DFT results

We ran PET-MAD-S 1.6 (machine-learned potential) on the (110) surface of Nb2Mo3 [I4/mmm] (4.5 Å film) and found that its surface energy is 2.6 J/m2.

When the (11-20) surface of Sn2GeSi [R3m] (6.4 Å film, hydrogen-capped) is calculated with PBE+D3, the surface energy relative to the bulk and H2 molecules is 0.433 J/m².

We ran HSE06 on an ordered Sc₀.₅In₀.₅N(110) slab [P4/mmm] (6.8-Å-thick slab) and found that its calculated band gap is 0.6 eV.

We ran PBE+D3(BJ) on a 2D sheet of BiSbSe₂Te [R3m] (N = 3 layers) and found that its ionization potential is 5.2 eV.